Computed values

With r²SCAN+U, we obtain for monoclinic V2O5H (C2/m) a magnetisation of 0.12 T.